Computed values

| crystal | symmetry | system | theory | remark | result |
|---|---|---|---|---|---|
| EuCoZn3 | Pm-3m | at 15 GPa | r²SCAN | - | density of states within about 0.2 eV of the Fermi level 0.578 states/eV per atom; spin polarisation near the Fermi level 50.89 %; largest spin moment on one atom 6.488 μB |
| C4H5NO4Se | P-1 | +0.8% uniaxial strain along [010] | DD-PBE0 | - | computed band gap 5.61 eV |
| NaNiO2 | P2/c | - | GGA-PBEsol | - | magnetic moment 0.00 μB per atom |
| Fe3PtNi12 | P4/mmm | - | PET-OMat-S (machine-learned potential) | - | lowest optical phonon at the zone centre (negative if imaginary) 76.40 cm⁻¹ |
| SrPdIrAl5 | Imm2 | - | r²SCAN | - | density 5.712 g/cm³; mean distance to the nearest neighbour 2.562 Å; lattice constant a 4.110 Å; lattice constant b 7.323 Å; lattice constant c 10.07 Å; mean distance from the Ir site to its 7 nearest neighbours 2.519 Å |
| Ga2AlPSe3 | Cm | on the lattice of Ga2AlAsSe3 | HSE06 | - | computed band gap 1.27 eV |
| ordered Mg0.4Zn0.6S | Imm2 | - | HSE06 | - | computed band gap 3.67 eV |
| La2Te2S | R-3m | -3% biaxial strain in the (0001) plane | HSE06+D3 | - | strain normal to the (0001) plane 2.042 % |
| NaLiAuF6 | P-31c | - | SevenNet-l3i5 (machine-learned potential) | - | shear modulus (Hill average) 13.67 GPa; Young's modulus (Hill average) 35.95 GPa; elastic constant C11 58.79 GPa; elastic constant C12 28.50 GPa; elastic constant C13 24.02 GPa; elastic constant C33 34.29 GPa |
| ScGaO3 | C2/c | - | SCAN+rVV10 | doubtful: it includes the strain energy of another functional's geometry | formation energy -3.05 eV per atom |
| Cd5Hg3S8 | P3m1 | +1.6% biaxial strain in the (11-20) plane | Stillinger-Weber (force field) | - | volume 25.5 Å³ per atom |
| Sr2PtCu | P63/mmc | -3% biaxial strain in the (0001) plane | CHGNet 0.3.0 (machine-learned potential) | - | energy relative to the unstrained cell 13.40 meV/atom; mean in-plane stress, positive in tension -2.210 GPa |
| CdGe3C2 | P3m1 | - | GGA-PBEsol | - | formation energy 0.88 eV per atom |
| ZrPdSi | P63mc | - | r²SCAN | - | formation energy -0.92 eV per atom |
| Ir4Cu5Al3 | P3m1 | - | HSE06 | - | computed band gap 0.00 eV |
| ScPb2TaO6 | I4/m | - | RPA@r2SCAN | - | formation energy -2.59 eV per atom |